We ran DFT (r2SCAN) on F solute at the fcc Al Σ3 (111)[11̄0] STGB (coherent twin) (dopant on Al site, 2.89 dopant atoms/nm²) (remark: the solute's site lies off the boundary plane) and found that its nearest-neighbour F–Al spacing (minimum) is 1.94 angstrom and its change in grain boundary normal expansion with respect to the clean boundary is 0.10 angstrom.